## TaWMo₂N₂ (P2₁/m, monoclinic), uniaxial strain ∥ [100]: -1.5%
DFT-PBEsol results
electronic density of states near the Fermi level (within about 0.4 eV): 0.324 states/eV per atom
axial stress under uniaxial loading (tensile positive): -6.066 GPa

## ScFe₆Ga₆ (Immm, orthorhombic)
DFT (LDA) results
electronic density of states near the Fermi level (within about 0.4 eV): 0.663 states/eV per atom
spin polarisation near the Fermi level: -22.64 %
maximum spin magnetic moment on a single atom: 1.628 μ_B

## HfZrAs4 (Pmn21), +1.5% biaxial strain in the (100) plane
revPBE results
electronic density of states near the Fermi level (within about 0.4 eV): 0.170 states/eV per atom
energy relative to the unstrained structure: 5.338 meV per atom
⟨σ∥⟩ (tension positive): 2.900 GPa

## TaNb₂N₃ (Amm2, orthorhombic), uniaxial strain ∥ [100]: -2%
DFT-PBE results
electronic density of states near the Fermi level (within about 0.4 eV): 0.210 states/eV per atom
energy relative to the unstrained structure: 7.601 meV per atom
axial stress under uniaxial loading (tensile positive): -11.34 GPa

## TaMo₃S₈ (Imm2, orthorhombic), -2.25% equibiaxial strain in (010), other strain components zero
r2SCAN+D3(BJ) results
electronic density of states near the Fermi level (within about 0.4 eV): 0.259 states/eV per atom
energy relative to the unstrained structure: 17.70 meV per atom
⟨σ∥⟩ (tension positive): -6.981 GPa

## Ga2InB3P6 (P3m1)
vdW-DF-C09 results
electronic density of states near the Fermi level (within about 0.4 eV): 0.279 states/eV per atom

## TaCr₅N₆ (P6̄m2, hexagonal), (0001) in-plane biaxial strain of +1.5%
DFT-PBE results
electronic density of states near the Fermi level (within about 0.4 eV): 0.725 states/eV per atom
energy relative to the unstrained structure: 8.271 meV per atom
⟨σ∥⟩ (tension positive): 9.997 GPa

## CuAl2-type CrSb₂ (I4/mcm, tetragonal), ferromagnetic (001) planes stacked antiferromagnetically
WC results
electronic density of states near the Fermi level (within about 0.4 eV): 0.925 states/eV per atom
maximum spin magnetic moment on a single atom: 2.742 μ_B
experimental value: CrSb2 (phase not stated): ordered moment 1.94 μB (for Cr, 4 K, neutron diffraction)